Computed values

At the DD-PBE0 on HSE06 geometries level, Ni substituting for La in hexagonal lanthanum sesquioxide (space group P-3m1, #164) (charge 0, spin 3/2, about C3v symmetry, nucleus: Ni with 4 O at 1.86 to 1.94 Å, part of the defect and with the most spin) (remark: transition-metal guests' couplings missed their lab check; the orbital term is left out, and may be large) shows a b(⁶¹Ni) (A∥ = a_iso + 2b) of 20.8 MHz.